Simulation summary

With r²SCAN, we obtain for AuSn3As2 (Immm, no. 71) a formation energy of -0.05 eV/atom.
With r²SCAN, we obtain for Rb2Cu3AcF12 (R-3m, no. 166) a formation energy of -2.71 eV/atom.
With r²SCAN, we obtain for Cu2HgMnS4 (I-42m) a formation energy of -0.46 eV/atom.
With r²SCAN, we obtain for La2Rh4P3 (I-4m2, no. 119) a formation energy of -1.24 eV/atom.
With r2SCAN+rVV10, we obtain for Ba2LaGaTe5 (P-1, no. 2) a formation energy of -1.58 eV/atom.
With r²SCAN, we obtain for Li8CeSe6 (R-3, no. 148) a formation energy of -1.51 eV/atom.
With r2SCAN+rVV10, we obtain for MnTaSe4 (C2/m) a formation energy of -0.79 eV/atom.
With r2SCAN+rVV10, we obtain for Cs3KPu2Br9 (C2/m) a formation energy of -1.99 eV/atom.
With r2SCAN+rVV10, we obtain for Na2GeBr4 (Pbam) a formation energy of -1.25 eV/atom.
With r2SCAN+rVV10, we obtain for GdPtBi (F-43m) a formation energy of -1.11 eV/atom.
Calculations on Ca5PoSe4 (I4/m) with r2SCAN+rVV10 yield a formation energy of -2.16 eV/atom.
Calculations on TiNb2V (P4/mmm, no. 123) with r²SCAN yield a formation energy of 0.05 eV/atom.
Calculations on MoPd6Pt (Amm2, no. 38) with r²SCAN yield a formation energy of -0.06 eV/atom.
With r²SCAN, we obtain for La3Pd5 (P-62m) a formation energy of -0.87 eV/atom.
With r²SCAN, we obtain for Cs5Hg19 (I4/m, no. 87) a formation energy of -0.25 eV/atom.
With r2SCAN+rVV10, we obtain for C13H6F5NO2 (P-1) a formation energy of -0.51 eV/atom.
Calculations on ordered Ta2.5Nb0.5Ir (P-4m2, no. 115) with r²SCAN yield a formation energy of -0.53 eV/atom.
With r²SCAN, we obtain for K2PtIn2O6 (C2/m) a formation energy of -1.56 eV/atom.
Calculations on CoNi2 (Cm) with r²SCAN yield a formation energy of 0.02 eV/atom.
Calculations on Mn3TeO8 (C2/m, no. 12) with r2SCAN+U+rVV10 yield a formation energy of -1.71 eV/atom.
With r2SCAN+rVV10, we obtain for Rb2NbSe3 (P-1) a formation energy of -1.27 eV/atom.
Calculations on Rb4CaNp3O12 (Im-3m, no. 229) with r2SCAN+U yield a formation energy of -2.84 eV/atom.
Calculations on Rb2TaNiS4 (Fddd, no. 70) with r2SCAN+rVV10 yield a formation energy of -1.23 eV/atom.
Calculations on HfZr2Bi (I-4, no. 82) with r²SCAN yield a formation energy of -0.27 eV/atom.